First-principles data

DFT-PBEsol run on RbIrSe₂ (R3m), on the lattice of KIrSe2 finished: calculated band gap E_g = 0.94 eV